First-principles data

| Crystal | Symmetry | Functional | Result |
|---|---|---|---|
| SrCa2TeSe2 | Cm | r²SCAN | hole mass (harmonic mean over directions) 0.428 m_e; energy of mixing from SrCa2Te3 and SrCa2Se3 in the P-3m1 structure 25.32 meV/atom |
| SrAcInO4 | I4mm | r²SCAN | hole mass (harmonic mean over directions) 0.713 m_e |